1. gas-phase dissociative ionization e⁻ + Hf(vinyl)(OMe)3 → Hf(vinyl)(OMe)2 + OCH3⁺ (rearranged) + 2 e⁻: B2GP-PLYP-D3(BJ)//ωB97X-D3(BJ) (remark: not checked against measurements) thermodynamic energy threshold E_thr at 0 K 12.54 eV
2. product complex of the gas-phase protolysis CoCp2 + HCl → CoCpCl + CpH, total electron spin 1/2: ωB97X-D3(BJ) scissile Co–C bond distance 2.12 angstrom, Co–C Mayer BO (bond cleaved in the reaction) 1.04, scissile H–Cl bond distance 4.90 angstrom, H–Cl Mayer BO (bond cleaved in the reaction) 0.00, d(Co–Cl) for the bond formed by the reaction 2.18 angstrom, Mayer bond index of the Co-Cl bond that the reaction creates 0.91
3. amorphous HfO2 with 6.7 F per nm², ligand transfer F* + In(CH3)3 → CH3* + InF(CH3)2, which hands CH3 to a top Hf atom (originally bonded to 5 F and 1 O), 1.19 nm² cell: rev-vdW-DF2//r2SCAN+rVV10 (remark: r2SCAN+rVV10 missed its lab check on barriers; a higher saddle may lie on the way; a lower path may exist; one patch of a glass that a learned potential made; the barrier may be largely the molecule's release from another site; the surface is metastable, as it has a lower form) activation energy Ea, referenced to the adsorbed state 0.71 eV, ETS relative to the separated reactants -0.13 eV, Ea,rev (from the adsorbed products) 0.14 eV
4. reaction MoO2F2(g) + 8/3 BH3(g) → Mo(s) + 2/3 BF3(g) + 2 BH2OH(g) + H2(g): optB88-vdW//rev-vdW-DF2 (remark: this method missed its lab check, putting depositions too far uphill) electronic energy change of the reaction, ΔE -4.93 eV, reaction free energy at 200 °C with each gas at 1 bar -4.56 eV, reaction free energy at 300 °C with each gas at 1 bar -4.53 eV, reaction free energy at 400 °C with each gas at 1 bar -4.50 eV
5. clean (0001) facet of Ru, reaction SiH3(NiPr2) → SiH3* + NiPr2* (SiH3(NiPr2) = (diisopropylamino)silane), A = 1.01 nm² per cell: r2SCAN+rVV10 (remark: this method missed its lab check on barriers) apparent activation energy relative to the separated reactants -2.92 eV
6. IrCl₃ on Ir(111): detailed balance with unit sticking on RPBE//rev-vdW-DF2 (remark: the same calculation in rev-vdW-DF2 missed its lab check on binding energies) log10 of the rate constant for desorption in s⁻¹ at 200 °C -13.1, log10 of the rate constant for desorption in s⁻¹ at 300 °C -7.6, log10 of the rate constant for desorption in s⁻¹ at 400 °C -3.8
7. gas-phase reaction SnCl2(NH2)2 → SnCl2(NH2) + NH2: a collision-limit estimate on ωB97M(2)//PBE0-D3(BJ) (remark: not checked against measurements) common logarithm of an upper bound on the high-pressure-limit rate constant in s⁻¹ at 200 °C -15.7, common logarithm of an upper bound on the high-pressure-limit rate constant in s⁻¹ at 300 °C -9.8, common logarithm of an upper bound on the high-pressure-limit rate constant in s⁻¹ at 400 °C -5.7
8. an N dangling bond (backed by two Ga and one Al) near the interface of Si3N4 on the polar faces of Al0.25Ga0.75N, 0.9 Å into the Al0.25Ga0.75N from interface 2, the N face, (000-1), of Al0.25Ga0.75N against Si3N4, total charge 0, reaction: N• + H2 → N-H + H: r2SCAN (remark: one path at one site in one model; the released atom ends up bonded, not free; not checked against measurements) initial-state energy, EIS, with the lone neutral dangling bond and H2 in the gas phase as the energy zero 0.11 eV, energy at the top of the minimum-energy path relative to the unreacted neutral dangling bond and isolated H2 0.36 eV, formation energy of the final state from the neutral dangling bond and gas-phase H2 -0.47 eV, ΔE of reaction, isolated reactants to isolated products -0.14 eV
9. wurtzite AlN, interstitial carbon (C_i), in the energetically most favorable arrangement on its migration route: PBEsol (remark: a rival form or path lies close; not checked against measurements) relaxation volume in charge state +2 with the Fermi level at the valence band maximum 12.8 Å3, Ω_rel for q = +2 with EF at the conduction-band minimum 26.0 Å3
10. am-InGaZnO4, In atom (bonded to 5 O; 3.99 Å from the defect) at interstitial H (charge -1; as a hydroxyl; nearest metals Zn at 2.4 Å, Zn at 2.5 Å, Zn at 2.6 Å, In at 2.6 Å and Ga at 2.8 Å): HSE06 on r2SCAN geometries (remark: such values missed their lab check, which had only other elements; a learned potential made the glass; it may ionize in a larger cell; metals trap two of the electrons, and in HSE06 such forms are almost never as stable as charge +1) ¹¹⁵In nuclear quadrupole coupling constant (C_Q) 115 MHz
11. Ir(001)/P4mm-PbTiO3(001)/Ir(001) junction in short circuit, 17 cation planes thick, ending in PbO, fcc Ir strained to fit the film, abrupt single-domain model: LDA on r2SCAN+rVV10 geometries (remark: the same calculation in r2SCAN+rVV10 missed its lab check; includes any change in the interface's bonding) ΔΦB for electrons (P away from electrode − P toward electrode) -0.14 eV
12. Cu self-adatom on Cu(100) with 25 at.% Mg in the outermost layer: RPBE (remark: the same calculation in r2SCAN+rVV10 missed its lab check on metal adatoms; the adatom is metastable, as it's lower once it enters or rearranges the surface; the added element's arrangement is assumed) adatom adsorption energy E_ads (gas-phase atom as zero, negative if bound) -2.506 eV